Calculated properties

Q: What does SevenNet-0 (machine-learned potential) give for La4Ni4Ge2AsP (Imm2, orthorhombic)?
A: The shear modulus (Hill average) is 24.77 GPa, the Young's modulus (Hill average) is 68.33 GPa, the highest zone-centre vibration of the computed cell is 263.0 cm⁻¹, the energy of mixing from La2Ni2GeAs and La2Ni2GeP in the P-6m2 structure is -2.123 meV/atom, the Poisson's ratio (Hill average) is 0.380 and the longitudinal speed of sound in a polycrystal is 4.282 km/s.

Task: estimate the SevenNet-l3i5 (machine-learned potential) result for Zr4CuSe4S4 (F-43m, cubic).
Answer: shear modulus (Hill average) 24.36 GPa, Young's modulus (Hill average) 64.24 GPa, elastic constant C11 86.58 GPa, elastic constant C12 45.17 GPa, elastic constant C44 27.15 GPa and Poisson's ratio (Hill average) 0.318

Task: estimate the MACE-MPA-0 (machine-learned potential) result for Hf3CoSi3 (C2/m, monoclinic).
Answer: shear modulus (Hill average) 99.63 GPa, Young's modulus (Hill average) 248.0 GPa and Poisson's ratio (Hill average) 0.244

Q: What does PET-OMAD-S (machine-learned potential) give for Sc3Pd2PtSn3 (P-6, hexagonal)?
A: The shear modulus (Hill average) is 49.52 GPa, the Young's modulus (Hill average) is 129.9 GPa, the highest zone-centre vibration of the computed cell is 236.6 cm⁻¹, the Poisson's ratio (Hill average) is 0.311, the longitudinal speed of sound in a polycrystal is 4.543 km/s and the transverse speed of sound in a polycrystal is 2.378 km/s.

Task: estimate the MACE-MPA-0 (machine-learned potential) result for La3CoAl3Sn2 (P-62m, hexagonal).
Answer: shear modulus (Hill average) 33.07 GPa, Young's modulus (Hill average) 83.64 GPa, elastic constant C11 81.85 GPa, elastic constant C12 46.85 GPa, elastic constant C13 38.17 GPa and elastic constant C33 128.9 GPa

Q: What does SevenNet-l3i5 (machine-learned potential) give for BaBePH (P3m1, trigonal)?
A: The shear modulus (Hill average) is 30.67 GPa, the Young's modulus (Hill average) is 79.98 GPa, the elastic constant C11 is 120.6 GPa, the elastic constant C12 is 52.13 GPa, the elastic constant C13 is 48.66 GPa and the elastic constant C33 is 83.33 GPa.

Q: What does MEAM (force field) give for CoCu8 (I4/mmm, tetragonal)?
A: The shear modulus (Hill average) is 54.20 GPa, the Young's modulus (Hill average) is 144.9 GPa, the elastic constant C11 is 241.6 GPa, the elastic constant C12 is 77.46 GPa, the elastic constant C13 is 125.2 GPa and the elastic constant C33 is 189.7 GPa.

Task: estimate the MACE-MPA-0 (machine-learned potential) result for SrNiCu2 (R-3m).
Answer: shear modulus (Hill average) 27.86 GPa, Young's modulus (Hill average) 71.49 GPa, elastic constant C11 138.1 GPa, elastic constant C12 55.41 GPa, elastic constant C13 11.83 GPa and elastic constant C33 87.72 GPa

Task: estimate the PET-MAD-S 1.6 (machine-learned potential) result for Sn2GeSi (I212121).
Answer: shear modulus (Hill average) 30.66 GPa, Young's modulus (Hill average) 77.28 GPa, Poisson's ratio (Hill average) 0.260 and Vickers hardness (empirical estimate) 4.630 GPa

Task: estimate the r²SCAN result for Cu3Ta2O8 (P-1, triclinic) (remark: not the ground state).
Answer: shear modulus (Hill average) 56.80 GPa, Young's modulus (Hill average) 148.1 GPa, largest spin moment on one atom 0.690 μB, Poisson's ratio (Hill average) 0.304, longitudinal speed of sound in a polycrystal 5.172 km/s and transverse speed of sound in a polycrystal 2.746 km/s

Q: What does MACE-MPA-0 (machine-learned potential) give for PdAuIn2 (Fm-3m, cubic)?
A: The shear modulus (Hill average) is 10.88 GPa, the Young's modulus (Hill average) is 31.32 GPa, the elastic constant C11 is 96.18 GPa, the elastic constant C12 is 80.67 GPa, the elastic constant C44 is 13.66 GPa and the Poisson's ratio (Hill average) is 0.439.

Task: estimate the PET-OMAD-S (machine-learned potential) result for Mo5Ir4Rh (P4/mmm, tetragonal).
Answer: shear modulus (Hill average) 162.3 GPa, Young's modulus (Hill average) 410.7 GPa, elastic constant C11 576.2 GPa, elastic constant C12 90.33 GPa, elastic constant C13 202.5 GPa and elastic constant C33 480.8 GPa

Task: estimate the EAM (force field) result for FeCo4Pd5 (Pmmm, orthorhombic).
Answer: shear modulus (Hill average) 61.72 GPa, Young's modulus (Hill average) 167.0 GPa, highest zone-centre vibration of the computed cell 256.5 cm⁻¹, Poisson's ratio (Hill average) 0.353, longitudinal speed of sound in a polycrystal 5.123 km/s and transverse speed of sound in a polycrystal 2.441 km/s

Task: estimate the PBEsol result for Rb2PdH4 (I4/mmm, tetragonal).
Answer: shear modulus (Hill average) 6.65 GPa, Young's modulus (Hill average) 17.27 GPa, elastic constant C11 20.88 GPa, elastic constant C12 9.62 GPa and elastic constant C13 9.75 GPa

Q: What does SevenNet-0 (machine-learned potential) give for SrPt3Ga2 (P6/mmm, hexagonal)?
A: The shear modulus (Hill average) is 32.59 GPa, the Young's modulus (Hill average) is 90.33 GPa, the elastic constant C11 is 159.7 GPa, the elastic constant C12 is 101.6 GPa, the elastic constant C13 is 118.3 GPa and the elastic constant C33 is 213.7 GPa.

Task: estimate the PET-OMAD-S (machine-learned potential) result for CaLaAuZn (F-43m).
Answer: shear modulus (Hill average) 25.81 GPa, Young's modulus (Hill average) 67.21 GPa, elastic constant C11 83.78 GPa, elastic constant C12 42.99 GPa, elastic constant C44 30.21 GPa and Poisson's ratio (Hill average) 0.302

Task: estimate the MACE-MPA-0 (machine-learned potential) result for Pd2Mn2PtNi2 (Amm2, orthorhombic) (remark: not the ground state).
Answer: shear modulus (Hill average) 55.58 GPa, Young's modulus (Hill average) 148.8 GPa, highest zone-centre vibration of the computed cell 249.9 cm⁻¹, Poisson's ratio (Hill average) 0.338, longitudinal speed of sound in a polycrystal 4.584 km/s and transverse speed of sound in a polycrystal 2.265 km/s

Task: estimate the SevenNet-l3i5 (machine-learned potential) result for CaZnGe (P-62m, hexagonal).
Answer: shear modulus (Hill average) 23.44 GPa, Young's modulus (Hill average) 60.93 GPa, elastic constant C11 74.80 GPa, elastic constant C12 30.64 GPa, elastic constant C13 41.39 GPa and elastic constant C33 82.37 GPa

Q: What does MACE-MPA-0 (machine-learned potential) give for MgCd2ZnO4 (C2/m, monoclinic)?
A: The shear modulus (Hill average) is 54.72 GPa, the Young's modulus (Hill average) is 145.0 GPa, the Poisson's ratio (Hill average) is 0.325, the longitudinal speed of sound in a polycrystal is 5.608 km/s, the transverse speed of sound in a polycrystal is 2.856 km/s and the elastic Debye temperature is 419.6 K.

Task: estimate the PBEsol result for CrAs2 (Cmc21).
Answer: shear modulus (Hill average) 96.02 GPa, Young's modulus (Hill average) 236.7 GPa, Poisson's ratio (Hill average) 0.232, longitudinal speed of sound in a polycrystal 6.064 km/s, transverse speed of sound in a polycrystal 3.580 km/s and elastic Debye temperature 479.8 K

Q: What does MACE-MPA-0 (machine-learned potential) give for HfPdCu (P4/mmm, tetragonal)?
A: The shear modulus (Hill average) is 59.54 GPa, the Young's modulus (Hill average) is 156.6 GPa, the elastic constant C11 is 182.7 GPa, the elastic constant C12 is 133.2 GPa, the elastic constant C13 is 96.27 GPa and the elastic constant C33 is 258.3 GPa.

Q: What does PET-OMat-S (machine-learned potential) give for Pt2NiCu5 (R3m, rhombohedral)?
A: The shear modulus (Hill average) is 68.57 GPa, the Young's modulus (Hill average) is 181.5 GPa, the elastic constant C11 is 297.0 GPa, the elastic constant C12 is 122.6 GPa, the elastic constant C13 is 108.6 GPa and the elastic constant C33 is 272.2 GPa.

Q: What does MACE-MPA-0 (machine-learned potential) give for Sn2MnTe4 (C2/m, monoclinic)?
A: The shear modulus (Hill average) is 9.92 GPa, the Young's modulus (Hill average) is 26.81 GPa, the Poisson's ratio (Hill average) is 0.352, the longitudinal speed of sound in a polycrystal is 2.654 km/s, the transverse speed of sound in a polycrystal is 1.269 km/s and the elastic Debye temperature is 135.4 K.

Q: What does PBEsol give for Cd2SnGeP2As2 (C2)?
A: The shear modulus (Hill average) is 29.35 GPa, the Young's modulus (Hill average) is 76.17 GPa, the highest zone-centre vibration of the computed cell is 339.3 cm⁻¹, the energy of mixing from CdSnPAs and CdGePAs in the I212121 structure is 3.183 meV/atom, the Poisson's ratio (Hill average) is 0.298 and the longitudinal speed of sound in a polycrystal is 4.415 km/s.